Computed values

r2SCAN predicts that SrAgAl₂ intermetallic (Cmcm) has a wavelength of the dip in R(λ) of 630 nm and a reflectance at the dip of 47 %.
r2SCAN gives MgRuZn intermetallic (Imma) a wavelength of the dip in R(λ) of 740 nm and a reflectance at the dip of 51 %.
r2SCAN predicts that AuZnAl (Fddd) has a wavelength of the dip in R(λ) of 390 nm and a reflectance at the dip of 42 %.
r2SCAN predicts that NiAs-type MoN (P63/mmc) has a wavelength of the dip in R(λ) of 540 nm and a reflectance at the dip of 50 %.
r2SCAN gives MgRuBi (P4/nmm) a wavelength of the dip in R(λ) of 430 nm and a reflectance at the dip of 36 %.
r2SCAN gives Zn₅Ga₃ intermetallic (Cmmm) a wavelength of the dip in R(λ) of 650 nm and a reflectance at the dip of 82 %.
r2SCAN gives ZrPtSn intermetallic (P6₃mc) a wavelength of the dip in R(λ) of 430 nm and a reflectance at the dip of 45 %.
r2SCAN gives ZrAuZn₄ intermetallic (P6/mmm) a wavelength of the dip in R(λ) of 440 nm and a reflectance at the dip of 39 %.